{"compound": "Y2ScMg2Ga", "space_group": "P4/mmm", "method": "PBEsol", "volume per atom [Å³ per atom]": 23.6}
{"compound": "ThGeWO7", "space_group": "R3m", "method": "r2SCAN", "volume per atom [Å³ per atom]": 24.2}
{"compound": "IrBaCsH6", "space_group": "P6_3mc, hexagonal", "method": "r2SCAN", "formation energy from the elements [eV per atom]": -0.59}
{"compound": "WTeBr4", "space_group": "I4", "method": "r2SCAN+D4", "E_nonpolar − E_polar [meV atom⁻¹]": 160.6}
{"compound": "CdPbSe2", "space_group": "R-3m, rhombohedral", "method": "r2SCAN+rVV10", "ρ_calc [g/cc]": 7.73, "formation energy with respect to competing phases [meV atom⁻¹]": 36, "cohesive energy of the solid [eV per atom]": 3.12}
{"compound": "ThRh4Si6", "space_group": "P-6m2", "method": "r2SCAN", "formation energy from the elements [eV per atom]": -0.69}
{"compound": "AlRh2Li", "space_group": "Fm-3m, cubic", "system": "compare: mixture", "method": "BEEF-vdW against the same mixture", "BEEF-vdW energy relative to the mixture of competing phases [meV atom⁻¹]": 12}
{"compound": "ThCe2O6", "space_group": "Immm, orthorhombic", "method": "r2SCAN", "formation energy from the elements [eV per atom]": -3.87}
{"compound": "SnY2SbTe2", "space_group": "P-4m2, tetragonal", "method": "r2SCAN+rVV10", "net spin moment [μ_B/atom]": 0.00}
{"compound": "K2IrH6", "space_group": "Fm-3m", "method": "r2SCAN", "volume per atom [Å³ per atom]": 15.2}
{"compound": "Cd4Pd13La6", "space_group": "Im-3m, cubic", "method": "r2SCAN", "ρ_calc [g/cc]": 9.14, "formation energy with respect to competing phases [meV atom⁻¹]": -22, "cohesive energy of the solid [eV per atom]": 4.32, "Fermi-level density of states [per eV per atom]": 0.32}
{"compound": "PdSiS", "space_group": "Pca2_1, orthorhombic", "method": "HSE06 with spin-orbit coupling", "theoretical band gap [eV]": 0.84}